Crystal, Space group, Case, Theory, Remark, Result
cubic Co (cobalt), "Fm-3m, no. 225", "foreign Sn atom on the (111) crystal face, unreconstructed, with the B step (close-packed, with a triangular microfacet), on the vicinal (332) surface with terraces 11.3 Å wide, one Sn per 7.3 Å of step, with Sn as an adatom on the terrace, in an fcc hollow", RPBE on rescaled PBEsol geometries, -, Sn magnetic moment 0.2 μB
sapphire (aluminum oxide), -, "Ge_Al-Si_Al pair, charge -2, C3 symmetry, local vibrational mode: the highest of 2, 2-fold degenerate", PBEsol at r2SCAN's lattice, "its lab check passed, but had no case like this", harm. freq. 960 cm^-1